Computed values

r2SCAN+rVV10 shifted to the HSE06 gap predicts that PuScNaCl6 (space group P-31c, trigonal) has a refractive index at 589 nm (across c) of 1.70 and a refractive index at 589 nm (along c) of 1.84.